Computed values

PbSi4C3Ge2 (Cm) by HSE12 → volume per atom 15.1 Å³/atom
ZnCuTi4 (P4/mmm) by MACE-MPA-0 (machine-learned potential) (remark: without LO-TO splitting) → highest phonon wavenumber at q = 0 (without LO–TO splitting) 260 1/cm
ordered La2Se0.75S2.25 (Pm) by N12 → E_f -2.08 eV per atom
NdGeBi (Cmcm) by SevenNet-l3i5 (machine-learned potential) → lowest optical phonon frequency at Γ (imaginary shown as negative) 38.74 1/cm
ordered MgS0.2Te0.8 (I-4m2) by r2SCAN+D3(BJ) → electron band mass 0.29 mₑ
Sn2Se (P63/mmc) by DFT-HSE06 → theoretical E_gap 0.00 eV
In4NP3 (Pmm2) by PET-OMat-S (machine-learned potential) → lowest optical phonon frequency at Γ (imaginary shown as negative) 56.84 1/cm
AuAlBa2 (P3m1), on the lattice of Ba2MgAu by WC → theoretical E_gap 0.00 eV
FrCs2K3Br6 (C2/m) by DFT-PBEsol → εs 5.7
ordered Ga0.5Al0.5As0.25Sb0.75 (P3m1), -1% biaxial strain in the (11-20) plane by DFT-PBEsol → volume per atom 27.0 Å³/atom
full-Heusler AlFe2Ta (Fm-3m), at 4 GPa by DFT-HSE06 → theoretical E_gap 1.77 eV
ScAlGa (I4/mmm) by SG4 → E_f -0.56 eV per atom
Hg3SSe2 (P3m1), -1.6% uniaxial strain along [11-20] by PBE0 → energy relative to the unstrained structure 1.395 meV/atom, applied uniaxial stress (σ > 0 for tension) -0.921 GPa
Cu3K2RbAsP (R3m) by DFT-r2SCAN → hole eff. mass (directional harmonic avg.) 0.858 mₑ, highest zone-center phonon frequency of the computed cell 360.2 1/cm, mixing energy relative to RbK2Cu3As2 and RbK2Cu3P2 in the R-3m structure 0.192 meV/atom
Sc2S2Te (Immm) by DFT-r2SCAN (remark: doubtful) → mean κ_lat (T = 300 K) 7.050 W/m-K, isotropic average of the lattice thermal conductivity tensor at 300 K in the absence of isotopic disorder 7.122 W/m-K
Mg3BeSeTeS2 (Cm) by DFT-HSE06 (remark: doubtful: it includes the strain energy of another functional's geometry) → mixing energy relative to BeMg3SeTe3 and BeMg3SeS3 in the Cm structure -29.98 meV/atom
Ag3SO4F (P-43m), at 8 GPa by DFT-PBEsol → volume per atom 12.5 Å³/atom
ordered Ga0.75Al0.25P (P-4m2), +1.5% biaxial strain in the (001) plane, other dimensions held by DFT-PBEsol → energy relative to the unstrained structure 4.877 meV/atom, direction-averaged in-plane stress σip (positive for tension) 2.749 GPa
Al2AgCuC2O2Cl8 (P1) by r2SCAN+D3(BJ) → volume per atom 23.6 Å³/atom
Ba3S2Te (P-3m1) by AM05 → lowest optical phonon frequency at Γ (imaginary shown as negative) 56.65 1/cm
GaInCdTe2S2 (P1) by DFT-PBEsol → hole eff. mass (directional harmonic avg.) 0.228 mₑ, G_VRH 17.34 GPa, isotropic Young's modulus in the Voigt–Reuss–Hill (VRH) scheme 44.09 GPa, Poisson's ratio (Voigt–Reuss–Hill average) 0.271, polycrystalline longitudinal elastic wave velocity vl 3.256 km s⁻¹
PtMo2Ti2 (I4/mmm) by DFT-HSE06 → theoretical E_gap 0.00 eV
BaCdCu2P2 (P-3m1) by DFT-HSE06 (remark: doubtful) → theoretical lowest direct bandgap 0.829 eV
CaS2 (C2/c) by DFT-HSE06 (remark: without LO-TO splitting) → highest phonon wavenumber at q = 0 (without LO–TO splitting) 481 1/cm